Calculated properties

[HSE06] monoclinic HfO2 (space group P2_1/c), W in an interstitial position (W_i), charge +3, spin 1/2, about C1 symmetry, nucleus: O with 1 W at 2.05 Å and 3 Hf at 2.17 to 2.19 Å, 2.05 Å from the atom with the most spin (remark: the sign means little, as η is near 1): ¹⁷O quadrupole coupling constant = 3.04 MHz, nuclear quadrupole coupling asymmetry η = 0.99
[ωB97M-V//ωB97X-D3(BJ)] pre-reactive complex in the gas-phase reaction of Mo(CO)5 with Si(OH)(NH2)3 to give MoH(OSi(NH2)3)(CO)5, singlet; second reactant: a molecular model of a silanol on nitride; surface modeled: silicon nitride (remark: not checked against measurements): ΔH(298 K) relative to separated reactants = -120.1 kJ mol⁻¹
[r²SCAN+rVV10] HfSiO4 in the amorphous state, reaction Hf-O + HCl → Hf-Cl + H-O of one molecule with one Hf-O bond, at one 2.11 Å bond picked as typical, with the attacked Hf bonded to 6 O, and the leaving O to 1 Si and 2 Hf at angles of 92° and 135° to the bond, before the molecule comes (remark: a learned potential made the glass): net Bader charge of the hafnium atom under attack = 2.69 e, q_Bader(leaving O) = -1.49 e
[RPBE//r²SCAN+rVV10] Si(111) capped by a monolayer of H, one on each topmost Si, etch step (*Si)GeI3 + HF(g) → *SiH + GeI3F(g) (HF breaking the last Ge-Si back bond), cell area 1.15 nm² (remark: r2SCAN+rVV10 missed its lab check on barriers): reaction barrier with respect to the adsorbed reactant = 2.18 eV, transition-state energy relative to the separated reactants = 2.13 eV, reverse barrier height referenced to the adsorbed products = 2.46 eV
[optB86b-vdW on r²SCAN geometries] CoSi2 (space group Fm-3m), Mn impurity, chemical potentials bounded by the elemental phases or spontaneous vacancy formation, competing compounds not considered (remark: not checked against measurements): Q_int (equilibrium, Co-rich, from the most stable site) = 2.86 eV, Q_int (equilibrium, Si-rich, from the most stable site) = 2.86 eV
[HSE06] ordered Hf0.5Zr0.5O2 (space group Pc), Na in an interstitial position (Na_i), ordered alloy, at the energy minimum of the migration path (remark: a rival form or path lies close; not checked against measurements): minimum eigenvalue of the elastic dipole tensor P(q = +1), electron chemical potential at the VBM (positive for a defect that expands the host) = 13.6 eV, middle principal elastic dipole moment at charge +1, Fermi level at VBM (sign convention: positive expands the crystal) = 13.7 eV, most positive principal value of the elastic dipole tensor for charge state +1, Fermi level pinned at the VBM (positive for an expansive defect) = 20.5 eV
[r²SCAN ΔSCF on r²SCAN+rVV10 geometries] bare Cu(111) surface, C atom (in CH3Cl2Si; bonded to 3 H and Si) of reacted SiMeCl3 (split into CH3Cl2Si (on Cu) and Cl (on Cu)), adsorption density 1.14 nm⁻² (remark: not checked against measurements; other products may be lower): core-level C 1s binding-energy shift (relative to C bonded to 3 H and Si in gaseous SiMeCl3, after adding the adsorbate-free surface's work function) = -2.20 eV, initial-state part of the C 1s shift (relative to C bonded to 3 H and Si in gaseous SiMeCl3, after adding the adsorbate-free surface's work function) = -0.14 eV, final-state (screening) part of the C 1s shift (relative to C bonded to 3 H and Si in gaseous SiMeCl3, after adding the adsorbate-free surface's work function) = -2.06 eV
[r²SCAN + T-matrix and Boltzmann transport] beta-Ga2O3, Nb incorporated on the Ga sublattice (Nb_Ga), Ga_oct site, charge state +2, n_def = 1 × 10²⁰ cm⁻³, scattering by free carriers not included (remark: this method missed its lab check on dopants that give free carriers; the defect's scattering is probably a little low): mean phonon relaxation rate due to defect scattering at 1.5 THz = 3.6 ns⁻¹, mean phonon relaxation rate due to defect scattering at 2 THz = 20 ns⁻¹, mean phonon relaxation rate due to defect scattering at 3 THz = 120 ns⁻¹, mean phonon relaxation rate due to defect scattering at 4 THz = 93 ns⁻¹, mean phonon relaxation rate due to defect scattering at 6 THz = 78 ns⁻¹
[r²SCAN] interstitial H in amorphous Ga-Zn oxide (Ga:Zn = 1:1), charge -1, as a hydroxyl whose O is bonded to Ga at 1.91 Å, Zn at 1.97 Å, with the next O 2.39 Å from H (remark: a learned potential made the glass; this method's wavenumbers just missed their lab check): harmonic O-H stretching frequency = 3672 cm-1, interatomic distance of the O–H bond = 0.970 angstrom, Bader charge of H = 0.59 e
[ωB97X-D3(BJ)] NbF5 + HCl → NbClF4 + HF (gas-phase protonolysis): Nb–F interatomic distance for the bond that reacts in the first reactant = 1.87 angstrom, MBO of the reacting Nb–F bond in reactant 1 = 0.93, q(Nb) (Hirshfeld, reactant 1) = 1.16 e, second reactant's reacting H–Cl bond length = 1.28 angstrom, H–Cl Mayer bond order in the second reactant (reacting bond) = 0.99
[rev-vdW-DF2] Al2O3(0001) (α phase, bare surface), band of the torsion of CH3 bonded to Si (2 modes per cell) at the reacting site after the step SiMe3(NMe2) → SiMe3* + NMe2*, simulation cell of 1.4 nm² (remark: not checked against measurements; the product may have lower forms): IR intensity per cell with the field normal to the surface = 0.4 km/mol
[DD-PBE0 on HSE06 geometries] zinc-blende Si0.5Ge0.5, missing Ge atom complexed with F in an interstitial position (v_Ge–F_i), an ordered alloy, charge -2, spin 1/2, about Cs symmetry, nucleus: Ge with 4 Si at 2.40 to 2.43 Å, 4.13 Å from the atom with the most spin, mean of 2 alike (remark: rough, as it's sensitive to the k-mesh; the isotropic part lacks core polarization): isotropic component of the germanium-73 hyperfine tensor = -8.22 MHz, ⁷³Ge anisotropic hf coupling A_aniso (A∥ = A_iso + 2A_aniso) = -1.40 MHz
[harmonic transition-state theory on RPBE//rev-vdW-DF2] decomposition of adsorbed CH3CCH to adsorbed CH3CC and adsorbed H on the nitrogen-terminated (10-11) face of ε-TaN: log10 k_f(200 °C) in s⁻¹ = 1.0, log10 k_f(300 °C) in s⁻¹ = 3.3, log10 k_f(400 °C) in s⁻¹ = 4.9, log10 of the backward rate constant in site⁻¹ s⁻¹ at 300 °C and unit coverages = 2.7, log10 γ at 300 °C, γ = reaction probability per gas-surface collision = 0.0
[r²SCAN+rVV10] initially bare Ir(100), after adsorbing 6.8 H per nm², 1.18 nm² cell (remark: from a provisional projection): mean ICOHP of the intact Ir–Ir back bonds before modification, for surface Ir bonded to 1 H of the added atoms = -1.62 eV, back-bond strength as mean ICOHP after modification, intact Ir–Ir bonds of surface Ir bonded to 1 added H = -1.53 eV
[DD-r²SCAN] MgO (space group Fm-3m), vacancy of Mg, in its lowest form at each charge (remark: the supercell may bias an open shell's anisotropy; not checked against measurements): minimum dE_f/dε over defect orientations for biaxial tensile strain in the (001) plane, charge state 0 = -85 meV/%, maximum dE_f/dε over defect orientations for biaxial tensile strain in the (001) plane, charge state 0 = -22 meV/%, minimum ∂E_form/∂ε over orientations, uniaxial tension along [110] with lateral relaxation, charge state 0 = -40 meV/%, strain derivative of the defect formation energy for uniaxial stress along [110] (tensile strain positive), charge state 0, maximum over defect orientations = -10 meV/%
[HSE06] c-BAs, C incorporated on the B sublattice (C_B) (remark: a further charge may be stable; this method missed its lab check): max. stable charge state q = 1 e, lowest stable charge state = 0.00 e
[PBE0-D3(BJ)//ωB97X-D3(BJ)] the gas-phase dissociative ionization e⁻ + FeCp → Fe⁺ + Cp + 2 e⁻ (remark: not checked against measurements; a ground state's spin is unsure): thermochemical onset at 0 K = 10.34 eV
[r²SCAN] amorphous In-Ga-Zn-O (In:Ga:Zn = 10:1:1), O atom (bonded to 3 In and 1 Ga; 3.06 Å from the defect) at an O vacancy (charge 0; the missing O was bonded to 2 In and 1 Ga; nearest metals Ga at 1.8 Å, In at 2.1 Å, In at 2.6 Å, In at 3.1 Å and In at 3.2 Å) (remark: such values missed their lab check; a learned potential made the glass; it may ionize in a larger cell): oxygen-17 quadrupolar coupling C_Q = 3.43 MHz, asymmetry parameter of the nuclear quadrupole interaction = 0.47
[DD-r²SCAN] 4H-SiC (space group P63mc), interstitial Ta, net spin 0 μB at charge +1 and 1 μB at charge 0 (remark: a lower electronic state was found; such barriers missed their lab check, and real ones can be far lower): Marcus barrier for hole capture in charge state 0 = 1.80 eV
[r²SCAN-D4/SMD//B3LYP-D4] aqueous Si(OSiH3)2(OCH3)-OSiH3 + F⁻ reaction (Si–O cleavage, SiO2 cluster model), plus 3 explicit H2O, etchant conc. 1 M, proceeding associatively (remark: this method missed its lab check; in ωB97M-V/SMD it lies below a neighboring minimum, so is no barrier from that side): first transition-state free energy referenced to the reactants at infinite separation (silicon–fluorine bond formation, 25 °C) = 38.0 kJ mol⁻¹
[B2GP-PLYP-D3(BJ)//ωB97X-D3(BJ)] ionizing electron collision with gas-phase CH2=CF that yields the C2HF cation, a neutral H atom and 2 free electrons, parent molecule: 1-fluorovinyl radical (remark: not checked against measurements): thermochemical onset at 0 K = 13.20 eV
[ωB97X-D3(BJ)] Nb(CH3)3Cl2 + SiH4 → Nb(SiH3)(CH3)3Cl + HCl (silylation, gas phase): entropy change from separated reactants to the transition state on the singlet potential energy surface at 298 K and 1 bar = -144.7 J/(mol K), zero-point energy of the singlet transition state relative to the separated reactants = 2.0 kJ mol⁻¹
[r²SCAN] amorphous In-Ga-Zn-O (In:Ga:Zn = 3:1:2), O atom (bonded to 1 In and 2 Zn; 3.09 Å from the defect) at an O vacancy holding two H (charge +2; as one H on metal and a hydroxyl; the missing O was bonded to 2 In and 1 Ga; nearest metals In at 2.1 Å, In at 2.4 Å, Ga at 2.4 Å, Ga at 3.2 Å and Zn at 3.5 Å) (remark: such values missed their lab check; a learned potential made the glass): oxygen-17 quadrupolar coupling C_Q = 3.02 MHz, asymmetry parameter of the nuclear quadrupole interaction = 0.55
[r²SCAN] stack of monoclinic HfO2(010) between Mo(110) electrodes, at interface 2 (remark: one small model of the interface; the same calculation in HSE06 failed its lab check on electron barriers): hole barrier height from the Fermi level to the oxide VBM = 3.44 eV
[r²SCAN+rVV10 on rescaled rev-vdW-DF2 geometries] chlorine substituting for a single silicon atom 3.1 Å beneath the nickel-terminated (100) surface of delta-Ni2Si, c > a > b cell setting (remark: the same calculation in rev-vdW-DF2 missed its lab check on pure metals; reference state: metastable, as a structure with a displaced host atom lies lower): segregation energy relative to the equivalent site 3.5 Å below the surface (negative if this site is favored) = 0.23 eV
[r²SCAN] a-InGaZnO4 (low density, 4.75 g/cc), H atom (of a hydroxyl; nearest O at 1.002 and 1.61 Å; its O has Ga at 1.96 Å (which has 3 O), Ga at 2.17 Å (5 O), In at 2.22 Å (5 O)) at an O vacancy holding two H (charge +2; as one H on metal and a hydroxyl; the missing O was bonded to 1 Ga and 2 Zn; nearest metals Ga at 1.8 Å, Zn at 2.5 Å, Zn at 2.8 Å, In at 3.1 Å and Ga at 3.7 Å) (remark: such values missed their lab check, which had only other elements; a learned potential made the glass): ²H NMR quadrupolar coupling parameter C_Q = 0.186 MHz, asymmetry parameter of the nuclear quadrupole interaction = 0.02
[RPBE//rev-vdW-DF2] the reaction cyclo[CH(SiH3)CHCHCHCH]* → cyclo[CH(SiH2)CHCHCHCH]* + H* on Si-terminated Mo3Si(110) (remark: the top lies below the separated reactants or products): reaction barrier measured from the adsorbed reactant = 0.13 eV, E_TS relative to the gas-phase reactant = -0.51 eV
[a collision-limit estimate on ωB97M-V//PBE0-D3(BJ)] gas-phase reaction Ir(hfac)(cod) → Ir(hfac) + cod, cod: 1,5-cyclooctadiene, hfac: hexafluoroacetylacetonato (remark: not checked against measurements): log10 of the upper limit to the high-pressure-limit rate constant (s⁻¹) at 200 °C = -32.4, log10 of the upper limit to the high-pressure-limit rate constant (s⁻¹) at 300 °C = -23.1, log10 of the upper limit to the high-pressure-limit rate constant (s⁻¹) at 400 °C = -16.5
[optB86b-vdW on r²SCAN geometries] NiAl (space group Pm-3m), vacancy-assisted Ta migration, substituting for Al, as a complex with a vacant Al site (remark: not checked against measurements): binding energy of the solute–vacancy pair (positive values mean binding) = 0.34 eV
[a collision-limit estimate on r²SCAN-D4//PBE0-D3(BJ)] gas-phase reaction TiCp(NMe2)3 → TiCp(NMe2)2 + NMe2 (remark: not checked against measurements): log10 of the upper limit to the high-pressure-limit rate constant (s⁻¹) at 200 °C = -9.5, log10 of the upper limit to the high-pressure-limit rate constant (s⁻¹) at 300 °C = -4.4, log10 of the upper limit to the high-pressure-limit rate constant (s⁻¹) at 400 °C = -0.8
[transition-state theory on RPBE//r²SCAN+rVV10] a-SiO2 with a surface fluorine concentration of 4.1 at./nm², etch step (*O)2SiF2 + CH3F(g) → (*O)SiF3 + *OCH3 (CH3F breaking the Si-O back bond), attack on the 1.61 Å bond of the Si with pre-reaction bonds to F (1.56, 1.58 Å) and O (1.60, 1.61 Å), in a cell of 1.45 nm² (remark: r2SCAN+rVV10 missed its lab check on barriers; one patch of a glass that a learned potential made; one site of one small amorphous model; the surface is metastable, as it has a lower form): decadic logarithm of the barrier-crossing frequency per vacant site in s⁻¹ from the gas at 1 Torr and 25 °C = -45.8, decadic logarithm of the barrier-crossing frequency per vacant site in s⁻¹ from the gas at 1 Torr and 250 °C = -25.3, decadic logarithm of the barrier-crossing frequency per vacant site in s⁻¹ from the gas at 1 Torr and 600 °C = -14.1
[r²SCAN+rVV10] Dy-doped polar orthorhombic Hf0.5Zr0.5O2 (Pca2₁) with Dy on 12.5% of cation sites and charge-compensating vacancies on 3.12% of O sites, stress-free, one Hf14Zr14Dy4O62 SQS, homogeneous ferroelectric reversal along the tetragonal-mediated path (remark: not checked against measurements; the tetragonal structure is distorted; the reversed state isn't stable): barrier height to the tetragonal (t) phase = 24.0 meV per formula unit